Calculated properties

[HSE06 hybrid DFT] melilite-type Sr2MgGe2O7: ion-clamped dielectric constant = 2.80, index of refraction = 1.67, birefringence = 0.027, sub-bandgap reflectance = 0.063, electronic part of the polarisability (α_el) = 15.9 Å³ per formula unit